First-principles data

1. BaSrCa2Zn2N4 [Amm2]: GGA-PBEsol (remark: doubtful) CBM effective mass 0.36 m0
2. BaPdMnGa [Cm]: r²SCAN average volume per atom 25.0 Å³ per atom
3. ordered AlP0.25As0.75 [Pm], neutral aluminum-on-phosphorus antisite defect, 32 atoms per supercell, pure elements as reference: HSE06 defect formation enthalpy ΔHf 4.40 eV
4. NbTi2SiC4 [P3m1]: PET-OMAD-S (machine-learned potential) C44 54.25 GPa, ν (Hill average) 0.331, vL (polycrystal) 7.785 km/s, shear sound speed (polycrystalline) 3.912 km/s, θD from the mean sound velocity 562.4 K